Computed values

## gas-phase dissociation MoCp2Me → MoCp2 + CH3
r²SCAN-D4//ωB97X-D3(BJ) results
remark: not checked against measurements
bond dissociation energy D_0: 1.67 eV

## gas-phase dissociation HfMeCl → HfCl + CH3
CCSD(T)//ωB97X-D3(BJ) results
remark: not checked against measurements; spin-contaminated
bond dissociation energy D_0: 2.99 eV